Simulation summary

Q: What does PBEsol give for a neutral W monovacancy (14-fold site) in ordered W0.5Mo0.5 [R3] (32-atom cell)?
A: The density of electronic states g(E) within roughly 0.4 eV on either side of the Fermi level is 0.633 states/eV per atom.